DFT results

BiRh2SbZr2 in #160 was studied in r2SCAN+rVV10, where its mean electron effective mass equals 1.58 electron masses.
CdCl8MgNa4 in #10 was studied in TPSS, where its mean electron effective mass equals 0.52 electron masses.